Computed values

Task: estimate the DFT-PBEsol result for Al₃Co₃Nb₂ (space group No. 99) (+0.75% [110] uniaxial strain).
Answer: volume 13.5 Å³ per atom

Task: estimate the SCAN result for Mg2NiAg (space group Fm-3m).
Answer: volume 15.6 Å³ per atom

Q: What does DFT-PBEsol give for TiCoCu (space group I4mm) (at 5 GPa)?
A: The density of states within about 0.2 eV of the Fermi level is 0.763 states/eV per atom, the mean Fermi velocity is 2.102 10⁵ m/s, the spin polarisation near the Fermi level is -6.12 % and the largest spin moment on one atom is 0.368 μB.

Q: What does DFT-r2SCAN give for double perovskite Ba₂MgO₆U (+1% biaxial strain parallel to (111))?
A: The energy relative to the unstrained cell is 2.109 meV/atom and the mean in-plane stress, positive in tension is 2.256 GPa.

Task: estimate the N12 result for Al₂BiIn₈P₈Sb (space group No. 6) (remark: doubtful: it includes the strain energy of another functional's geometry).
Answer: formation energy -0.12 eV per atom

Task: estimate the DFT-PBEsol result for Al₂O₄Ta (space group No. 74).
Answer: formation energy -2.34 eV per atom

Q: What does MACE-MPA-0 (machine-learned potential) give for Al4BAs4Sb (space group R3m) (remark: without LO-TO splitting)?
A: The highest zone-center phonon frequency is 446 cm⁻¹.

Q: What does mBJ give for Al₂InSb₃ (space group No. 44)?
A: The hole mass (harmonic mean over directions) is 0.205 m_e.

Task: estimate the SevenNet-0 (machine-learned potential) result for NaScTe2 (space group P63/mmc).
Answer: shear modulus (Hill average) 12.36 GPa, Young's modulus (Hill average) 32.73 GPa, elastic constant C11 50.76 GPa, elastic constant C12 20.95 GPa, elastic constant C13 20.57 GPa and elastic constant C33 52.83 GPa

Task: estimate the PET-OMAD-S (machine-learned potential) result for HgSe₃TeZn₃ (space group No. 44).
Answer: volume 25.2 Å³ per atom

Q: What does PET-OMat-S (machine-learned potential) give for CrN₄NbV₂ (space group No. 65)?
A: The shear modulus (Hill average) is 94.97 GPa, the Young's modulus (Hill average) is 253.2 GPa, the Poisson's ratio (Hill average) is 0.333, the longitudinal speed of sound in a polycrystal is 7.523 km/s, the transverse speed of sound in a polycrystal is 3.765 km/s and the elastic Debye temperature is 596.2 K.

Q: What does DFT-r2SCAN give for BaNi4InO7 (space group F-43m)?
A: The density is 6.024 g/cm³, the mean distance to the nearest neighbour is 2.002 Å, the lattice constant a is 8.708 Å and the mean distance from the Ni site to its 4 nearest neighbours is 1.899 Å.

Q: What does DFT (LDA) give for Al₂CuNi₃ (space group No. 156) (-2.4% biaxial strain parallel to (112̄0))?
A: The calculated band gap is 0.00 eV.

Task: estimate the DFT-r2SCAN result for NiVO4 (space group C2/m) (+3% uniaxial strain along [010]).
Answer: net magnetic moment 0.17 μB per atom

Task: estimate the r2SCAN+rVV10 result for BiGe₂Sc₃Te₈ (space group No. 6).
Answer: volume 30.4 Å³ per atom

Q: What does MACE-MPA-0 (machine-learned potential) give for PdSe (space group No. 194)?
A: The bulk modulus is 113 GPa.